Crystal, Space group, Functional, Computed band gap [eV]
CoPS3, C2/m, r²SCAN+rVV10, 0.00
ScGe2SbTe5, P3m1, PBE, 0.41